Computed values

- CaSnCd2O4 (space group No. 6): LDA (remark: doubtful: it includes the strain energy of another functional's geometry) relative energy vs. Pmm2 ordering 36.33 meV atom⁻¹
- MgHfPtZn (space group No. 131): PBEsol B0 133 GPa
- Pt10SeS7 (space group P1): r2SCAN ΔHf -0.42 eV atom⁻¹
- AuPdSn4 (space group No. 119): PBEsol+DMFT largest persistent d-electron local moment in the paramagnet 0.000 Bohr magnetons, maximum instantaneous local moment of a d shell 0.684 Bohr magnetons, QP mass enhancement 1.003
- Au5Cu3 (space group No. 107): HSE03 (remark: without LO-TO splitting) maximum zone-center phonon frequency (no LO-TO splitting) 186 1/cm
- bismuth monosulfide (BiS) (space group No. 164), shear strain of +3.6% between the [1-100] and [0001] directions: r2SCAN+D3(BJ) mean distance to the closest neighbouring atom 2.813 angstrom, shortest Bi nearest-neighbour distance 2.726 angstrom, first-shell Bi bond distance (max.) 3.005 angstrom
- Hf3Ta2SbN6 (space group No. 156), constrained to the Hf3Ta2WN6 lattice: PBEsol DOS within ~0.4 eV of EF 0.258 states/eV per atom
- V2CrRh9 (space group P4/mmm): r2SCAN DOS within ~0.4 eV of EF 0.835 states/eV per atom, DOS spin polarization near EF 20.71 %, G_VRH 160.5 GPa, Hill-averaged Young's modulus 399.4 GPa, C11 412.8 GPa, C12 182.6 GPa
- Ca6W2N6O (space group No. 148), under 6 GPa: PBEsol hole effective mass (harmonic mean over directions) 0.810 m_e, median of the optical transition energies 4.686 eV
- Ni4IrPdGe2 (space group No. 115): SevenNet-l3i5 (machine-learned potential) lowest zone-centre optic mode frequency (negative when imaginary) 67.93 1/cm
- NaCrHfTe4 (space group No. 8), ferromagnetic (110) planes stacked antiferromagnetically: HSE06 (remark: doubtful: it includes the strain energy of another functional's geometry) energy relative to the FM-initialized state 23.54 meV per Cr atom
- BaVMnP2 (space group No. 22): MACE-MPA-0 (machine-learned potential) (remark: not the ground state) G_VRH 37.11 GPa, Hill-averaged Young's modulus 93.90 GPa, highest Γ-point phonon frequency of the simulation cell 320.7 1/cm, relative energy vs. I-4m2 ordering 2.010 meV atom⁻¹, polycrystalline Poisson's ratio ν (Hill average) 0.265, longitudinal wave velocity of the polycrystalline aggregate 4.782 km/s
- PtAu2Cu4 (space group Cmmm): MS1 ΔHf -0.05 eV atom⁻¹
- SrCaPd2In4Si2 (space group No. 5): HSEsol theoretical energy gap 0.00 eV
- Fe5Pt4Ni (space group No. 123), under uniaxial strain of +1.5% in the [001] direction: PBEsol atomic volume 13.0 Å³/atom
- Co6CuAu (space group No. 10): N12 atomic volume 11.6 Å³/atom
- cyclododecasulfur (elemental sulfur): rev-vdW-DF2 (remark: doubtful) hole effective mass (harmonic mean over directions) 1.619 m_e
- Dy2BiO2 (space group I4/mmm), at 2.5 GPa: PBEsol+SOC DOS within ~0.2 eV of EF 2.301 states/eV per atom, largest local spin magnetic moment μ_spin 4.659 Bohr magnetons, maximum on-site orbital magnetic moment (absolute value) 2.884 Bohr magnetons
- Ti2Ru (space group No. 164): revTPSS (remark: doubtful: it includes the strain energy of another functional's geometry) ΔHf -0.45 eV atom⁻¹
- NdNi4Si (space group Cmmm): r2SCAN DOS within ~0.2 eV of EF 0.587 states/eV per atom, DOS spin polarization near EF 6.83 %, largest local spin magnetic moment μ_spin 2.755 Bohr magnetons
- carbon ditelluride (CTe2) (space group No. 136): rev-vdW-DF2 atomic volume 35.1 Å³/atom
- RuAl2 (space group No. 63): HISS B0 192 GPa
- Lu2Cu2SrPbTe6 (space group Amm2): r2SCAN theoretical Eg (direct) 1.205 eV
- In2AlF6 (space group No. 12): PBEsol theoretical energy gap 0.00 eV
- BeZn3Se4 (space group No. 215), under uniaxial strain of -3% in the [001] direction: DD-r2SCANH theoretical Eg (direct) 3.319 eV
- Hf2Pt6B (space group Fm-3m): TPSS DOS within ~0.2 eV of EF 0.984 states/eV per atom
- Hf2Pt2GaBi (space group P-4m2): HSE06 ΔHf -0.99 eV atom⁻¹
- CBr2Se4 (space group Pna21), -0.75% uniaxial strain along [010]: HSE06+D3 theoretical energy gap 2.47 eV
- Hg3Zn2Te5 (space group R-3m): HSE06 (remark: doubtful: it includes the strain energy of another functional's geometry) ΔHf -0.12 eV atom⁻¹
- Pd2AsTe3 (space group No. 164): PET-OMat-S (machine-learned potential) (remark: without LO-TO splitting) maximum zone-center phonon frequency (no LO-TO splitting) 191 1/cm
- YNiPb (space group No. 194): r2SCAN+rVV10 atomic volume 21.0 Å³/atom
- Co2Rh3Al3 (space group P4/mmm): r2SCAN total magnetic moment per atom 0.51 μ_B/atom